Pd2BiTe3 in P-3m1, no. 164, Mo replacing Bi, 1 out of 6 / PBEsol+DMFT / maximum long-time d-shell magnetic moment in the paramagnetic phase: 1.484 μ_B / instantaneous d-shell moment (maximum over sites): 2.282 μ_B
SrRh2Bi2 in P21/m, no. 11, (100)-oriented surface, 9.6 Å thick / LDA (VWN) / N(E) within ~0.2 eV of EF: 0.743 states/eV per atom
ZrPbO4 in I41/a / MACE-MPA-0 (machine-learned potential) / lowest Γ-point phonon frequency excluding acoustic modes (imaginary reported as negative): 54.87 1/cm
Ta2Mo2S7Te in P3m1, no. 156 / r2SCAN+D3(BJ) / N(E) within ~0.4 eV of EF: 0.387 states/eV per atom
RuRh2Pd in P4/mmm, no. 123, (110)-oriented surface, 5.7 Å thick / HSE / work function Φ: 4.97 eV
Mg3Sc4Rh in P4/mmm, no. 123 / PET-OMat-S (machine-learned potential) / atomic volume: 21.9 Å3/atom
LaCu10In in Pmmm, no. 47 / HISS / N(E) within ~0.4 eV of EF: 0.296 states/eV per atom
NiSn3 in P63/m, no. 176 / rVV10 / N(E) within ~0.2 eV of EF: 0.382 states/eV per atom